Simulation summary

When CuBe₂BS₄ (space group #121) is calculated with r2SCAN+rVV10, the computed band gap volume deformation potential is -0.27 eV, the band gap pressure coefficient is 2.4 meV per GPa and the computed volume deformation potential of the minimum direct band gap is 0.57 eV.

When Na₂Si₂O₅ (space group #80) is calculated with r²SCAN, the static dielectric constant ε0 is 4.9.

When CrRu(BO₃)₂ (space group #148) is calculated with r2SCAN+U, the shear modulus G is 109 GPa and the E-modulus is 281 GPa.

When KOF (space group I4mm) is calculated with BSE on r2SCAN, the linear dichroism in O K-edge XAS is 23.04 Mb and the E_CBM − E_peak for the first O K-edge XANES peak (BSE) is 8.1 eV.